First-principles data

Q: What does HSE06-D3//r2SCAN+rVV10 give for ZrCl₄ on AlN(0001) with 75% of top Al sites capped by OH and 25% by H₂O (coverage 1.00 per nm², intact) (remark: not checked against measurements; partly dissociated, with a bond stretched by over 18%; the slab has an unscreened polarization field; the surface is metastable, as it has a lower form; a bond of the surface opens)?
A: The E_slab+ads − E_slab − E_ads,free is -2.37 eV.

Q: What does r2SCAN molecular dynamics give for one impact of a neutral 50 eV Ar atom on α-cristobalite SiO₂(101) at 4.9 single silanols nm⁻² after addition of HCl (2.5 nm⁻²) (incident along the normal, aimed at a point 0.1 Å from the highest Si atom, on a line that passes 1.16 Å from H 0.5 Å above the top and 0.81 Å from O 0.1 Å below the top, slab at 0 K, at the moment of the greatest force on the projectile) (remark: the slab is thin for this impact; one trajectory, not a mean)?
A: The projectile position along the inward surface normal, with the highest host atom as zero is -0.92 Å.

Q: What does TASK on r2SCAN+rVV10 geometries give for a shorted capacitor of polar (Pca21) Hf0.5Zr0.5O2 (001) between RuAl(110) electrodes (8 cation planes thick, ordered alloy, CsCl-type RuAl strained to fit the film, abrupt single-domain model, polarization counted from cubic fluorite, with 1/2 O removed and 1/2 N added for each outermost cation at its top interface, polarized away from the top interface) (remark: not checked against measurements)?
A: The electric field in the film perpendicular to the interfaces (positive in the polarisation direction) is 0.1 MV/cm.

Q: What does rev-vdW-DF2 give for the reaction 7 Al(CH3CH(CH2)CH3)3(g) + 2 Ni(CH2CHCH2)Cp(g) → Ni2Al3(s) + 2 Al(CH3CH(CH2)CH3)2(CH2CHCH2)(g) + 2 AlCp(g) + 17 CH3C(CH2)CH3(g) + 17/2 H2(g) (remark: this method missed its lab check, putting depositions too far uphill)?
A: The reaction energy without zero-point or thermal corrections is 9.02 eV, the ΔG at 200 °C with each gas at 1 bar is -7.78 eV, the ΔG at 300 °C with each gas at 1 bar is -10.77 eV and the ΔG at 400 °C with each gas at 1 bar is -13.76 eV.

Task: estimate the r2SCAN meta-GGA result for a single O atom inserted into amorphous Ta₃₉Al₁₄N₄₇ (mean over cells, at the highest saddle of the easiest endless path) (remark: a learned potential made the glass).
Answer: oxygen–host closest-approach distance 1.97 Å and number of host atoms coordinating O 3.3

Q: What does r2SCAN + T-matrix give for interstitial Fe in zinc-blende ZnSe (F-43m) (charge +1, 3 unpaired electrons) (remark: not checked against measurements; the defect's scattering is probably a little low; a charged defect's resonance can depend on the cell's size; leaves out scattering by the defect's spin or reorientation)?
A: The lowest phonon scattering resonance frequency (sharp or broad) from phase-shift analysis is 3.0 THz.

Q: What does DFT (PBEsol) give for orthorhombic Au₃Hf (Pmmn) (with the a axis shorter than b) (remark: not checked against measurements)?
A: The areal ballistic conductance for transport normal to the (111) plane is 0.507 ×10¹⁵ S/m² and the ⟨G/A⟩ in the ballistic limit, averaged over all plane normals is 0.527 ×10¹⁵ S/m².

Task: estimate the binary-encounter-Bethe (BEB) theory on G0W0 levels//ωB97X-D3(BJ) result for gaseous Al(iPr)3 (name: triisopropylaluminium) (remark: not checked against measurements).
Answer: electron energy at the ionization cross section maximum 69 eV

Task: estimate the r2SCAN+rVV10 result for a wurtzite-phase Al₀.₆₇Sc₀.₃₃N (0001) layer between two grounded Ru (0001) contacts (10 cation planes thick, ordered alloy with zigzag chains of the rarer cation, hcp Ru strained to fit the film, abrupt single-domain model, planes counted from the interface that the polarization points away from) (remark: not checked against measurements).
Answer: cation–anion polar displacement along the film normal in cation plane 7 0.51 Å, cation–anion polar displacement along the film normal in cation plane 8 0.51 Å, cation–anion polar displacement along the film normal in cation plane 9 0.50 Å and cation–anion polar displacement along the film normal in cation plane 10 0.55 Å

Q: What does HSE06 on r2SCAN geometries give for an O atom (bonded to 1 In and 3 Zn; to 2 In and 2 Zn without the defect; 2.40 Å from the defect) at an O vacancy holding one H (charge +1; as H on metal; the missing O was bonded to 2 In and 2 Zn; nearest metals Zn at 1.9 Å, In at 2.1 Å, In at 2.2 Å, Zn at 2.3 Å and Zn at 3.0 Å) in a-InZnO (In:Zn = 1:1) (remark: such values missed their lab check; a learned potential made the glass)?
A: The ¹⁷O quadrupole coupling constant (C_Q) is -2.78 MHz.

Task: estimate the r2SCAN on r2SCAN+rVV10 geometries result for a freestanding (101)-oriented HfO₂ thin film 8 cation layers thick, cut from the ferroelectric orthorhombic Pca2_1 phase (polar axis c, 1×2 cell, with 1 × (F⁻ added on the positive face and O replaced by F on the negative face) per 73 Å² cell) (remark: not checked against measurements; includes the effect of the field from its faces' net charge; the bare film is only metastable).
Answer: energy of reaction of HF with the clean slab to give surface charges and H₂O, per charge pair (negative if downhill) -4.993 eV

Q: What does r2SCAN on HSE06 geometries give for an Al substitutional on Y (Al_Y) in C-type Y₂O₃ (charge +2, spin 1, on the Y site with 6 O at a mean 2.28 Å, about C2 symmetry, nucleus: O with 1 Al at 1.85 Å and 3 Y at 2.43 to 2.66 Å, 2.81 Å from the atom with the most spin, mean of 2 alike) (remark: in a test radical the isotropic part was over 25% off the all-electron value)?
A: The ¹⁷O Fermi contact term is -8.62 MHz and the axial component of the ¹⁷O hyperfine tensor, (A∥ − A_iso)/2 is -6.30 MHz.

Q: What does r2SCAN meta-GGA give for the Mn–P complex (Mn_Ga–P_N) in wurtzite GaN (charge +1, Cs but nearly C3v symmetry, local vibrational mode: the 3rd highest of 3, in a phonon gap)?
A: The fractional contribution of the defect's phosphorus atom to the kinetic energy of the mode is 0.75, the mode KE fraction on one Ga (2.25 Å from defect P) is 0.14, the mode KE fraction on one Ga (2.24 Å from defect P) is 0.06 and the angle between the c axis and the displacement of the defect P atom is 88 °.

Task: estimate the HSE06 hybrid DFT result for a missing B atom (V_B) in cubic BN (net spin 1 μB at charge -2 and 0 μB at charge -3).
Answer: configuration-coordinate difference ΔQ between the q = -2 and q = -3 equilibrium geometries 0.50 amu^½ Å and max. atomic displacement, -2/-3 0.06 Å

Q: What does DD-r2SCAN give for a Hf substitutional on Al (Hf_Al) in rhombohedral perovskite AlLaO₃ (in its lowest form at each charge) (remark: rough, as the host's stress is far from linear; not checked against measurements)?
A: The relaxation volume for q = +1, E_F at the VBM is 16.0 Å³, the relaxation volume of the defect with charge +1, electron chemical potential at the CBM is 14.7 Å³, the biaxial strain coefficient of the formation energy ((001) plane, tensile strain positive) in charge state +1, Fermi energy at the valence-band maximum is -351 meV/% and the first derivative of the defect formation energy with respect to tensile strain, [100] uniaxial stress, q = +1, Fermi level pinned at the top of the valence band is -82 meV/%.

Q: What does rev-vdW-DF2 give for the reaction H2O2* → 2 OH* on Rh(111) precovered with 1.9 (EtCp) per nm² (1.57 nm² cell) (remark: not checked against measurements)?
A: The reaction energy for separately adsorbed reactants and products is -2.84 eV.

Q: What does transition-state theory with Eckart tunneling on PBE0-D3(BJ)//ωB97X-D3(BJ) give for the gas-phase conversion of Ni(CH₂CHCH₂)₂ to Ni(CH₂CHCH₂)(CH₃S) via protonolysis by CH₃SH with release of CH₃CHCH₂ (remark: the same calculation in ωB97M-V missed its lab check on rates)?
A: The log10 k at 100 °C (high-pressure limit, k in cm³ molecule⁻¹ s⁻¹) is -16.5, the log10 k at 200 °C (high-pressure limit, k in cm³ molecule⁻¹ s⁻¹) is -16.0, the log10 k at 300 °C (high-pressure limit, k in cm³ molecule⁻¹ s⁻¹) is -15.7 and the log10 k at 400 °C (high-pressure limit, k in cm³ molecule⁻¹ s⁻¹) is -15.5.

Q: What does HSE06 hybrid DFT give for the La–vacancy complex (La_Zr–V_O) in baddeleyite (ZrO₂) (charge -2, spin 1/2, on the O site with 3 Zr at a mean 2.09 Å, about C1 symmetry, nucleus: Zr with 7 O at 2.06 to 2.26 Å, 3.55 Å from the atom with the most spin) (remark: not checked against measurements)?
A: The ⁹¹Zr quadrupole coupling constant C_Q is -21.8 MHz and the EFG asymmetry parameter η is 0.54.

Q: What does r2SCAN+rVV10 give for the ligand transfer F* + AlCl(CH3)2 → CH3* + AlFCl(CH3), which hands CH3 to a top Al atom (originally bonded to 2 O and 2 F; already with 1 CH3 in place of as many F) on fluorinated α-Al₂O₃ (0001) surface with an F coverage of 10.2 nm⁻² (1.37 nm² cell) (remark: the starting surface has a lower form)?
A: The ZPE correction to E_ads before reaction is 0.05 eV.

Q: What does PBEsol ΔSCF on r2SCAN+rVV10 geometries give for a Si atom (in C2H8NSi; bonded to 2 H and N, and to F of the surface) of reacted SiH3(NMe2) (split into C2H8FNSi (with F from the slab, with no bond to the surface) and H (on Si)) on F/Si(100)-(2×1) (1 ML, one F per dimer atom) (coverage 0.85 per nm²) (remark: its lab check passed, but had no case like this; other products may be lower)?
A: The Si 2p3/2 binding energy (referenced to the vacuum level of the adsorbate-free surface, calibrated to one measured line) is 107.19 eV and the Si 2p3/2 binding energy shift relative to the substrate peak is 1.55 eV.

Q: What does rev-vdW-DF2 give for Co(CO)₄ on Si-terminated CoSi₂(111) with 8.1 H atoms per nm² preadsorbed (1.12 nm² cell) (remark: the layer has a lower arrangement that the search missed)?
A: The net Bader charge of the adsorbate is -0.90 e, the adsorption-induced work function change is 0.14 eV and the highest harmonic wavenumber of the adsorbate is 2043 cm^-1.

Q: What does rev-vdW-DF2 give for SiH₃ on Si-terminated NbSi₂(101̄2) with 5.2 I atoms per nm² preadsorbed (1.53 nm² cell) (remark: this method missed its lab check on clean surfaces; the layer rearranges into a higher form than its reference, and a lower one may exist; an adsorbed state may be short-lived)?
A: The formation energy ΔE_f with respect to gaseous SiH₄ and H₂ is -0.67 eV and the adsorption energy penalty vs. the clean surface (positive = weaker binding) is 0.24 eV.

Task: estimate the PBEsol on HSE06 geometries result for a Cu substitutional on Si (Cu_Si) in 3C-SiC (F4̄3m) (3C polytype, charge +1, spin 1, about C3v symmetry, nucleus: Si with 4 C at 1.88 to 1.89 Å, 3.06 Å from the atom with the most spin, mean of 3 alike).
Answer: local spin population from Voronoi analysis 0.005 electrons

Task: estimate the r2SCAN+rVV10 result for an N atom (in a molecule with no bond to the surface; bonded to 2 C and Hf; accepting an H bond from N; one of 4 alike) of intact adsorbed Hf(NEtMe)4 on β-Si3N4(0001) with 6.0 NH2 and 6.0 NH per nm² (coverage 0.67 per nm²).
Answer: shortest N–C bond 1.45 Å, longest N–C bond length 1.46 Å, bond distance R(N–Hf) 2.05 Å, H···acceptor distance of the hydrogen bond accepted from N 2.37 Å and perpendicular height above the outermost heavy atom of the adsorbate-free substrate 3.0 Å